Computed values

When HCl adsorbed on fluorinated anatase TiO2(001), with 4.7 terminal F per nm² (non-dissociative adsorption, θ = 0.78 nm⁻²) is calculated with r2SCAN+rVV10 (remark: the real surface's reconstruction is left out), the shortest interfacial Cl-Ti bond, adsorbate Cl to substrate Ti is 2.59 Å, the length of the shortest Cl-H···F H-bond, measured from the adsorbate H atom to the acceptor is 1.64 Å and the maximum adsorption-induced Cl–H bond length change is 0.057 Å.

We ran vdW-DF2 on TaCl5 on the TiN(111) surface passivated by 1 ML of oxygen in the next nitrogen lattice sites, a third of it O-H groups and the rest bare O (non-dissociative adsorption, θ = 1.08 nm⁻²) (remark: an idealized termination; a bond of the surface opens) and found that its shortest interfacial Cl-Ti bond, adsorbate Cl to substrate Ti is 2.44 Å.